Calculated properties

With optB88-vdW, we obtain for TaPtSe₄ [C2/c, monoclinic] a mean density of states in a window of roughly ±0.4 eV centred on E_F of 0.501 states/eV per atom.